Simulation summary

* BaMg5Sb4 (P3m1, no. 156): HSEsol average volume per atom 30.6 Å^3/atom
* RbNbTe3 (Pnna, no. 52): r2SCAN+rVV10 net magnetic moment μ 0.00 Bohr magnetons per atom
* AlCrF5 (C2/c): r2SCAN+U average volume per atom 12.0 Å^3/atom
* LaMnPdSi2 (I-4m2, no. 119): r2SCAN meta-GGA net magnetic moment μ 0.81 Bohr magnetons per atom
* NaCd4Sb3 (R-3m, no. 166): r2SCAN meta-GGA E_f -0.23 eV per atom
* Li2Fe3Te2O12 (R-3, no. 148): r2SCAN+U E_f -1.48 eV per atom
* LiMn2O4 (Imma, no. 74): r2SCAN+U density 4.26 g/cm³, energy relative to the most stable decomposition products 2 meV atom⁻¹ [experiment: LiMn2O4 (spinel, Fd-3m): density = 4.2 g/cm³ (theoretical density)]
* BaNi5P3 (Cmcm, no. 63): r2SCAN meta-GGA average volume per atom 14.0 Å^3/atom